Calculations on an isolated neutral Rh–Ta atom pair (lowest electronic state found, spin-unrestricted) with scalar-relativistic r²SCAN yield a net number of unpaired spins (1 Å apart) of 2, a net number of unpaired spins (1.1 Å apart) of 2, a net number of unpaired spins (1.3 Å apart) of 2, a net number of unpaired spins (1.4 Å apart) of 2, a net number of unpaired spins (1.5 Å apart) of 2 and a net number of unpaired spins (1.6 Å apart) of 2.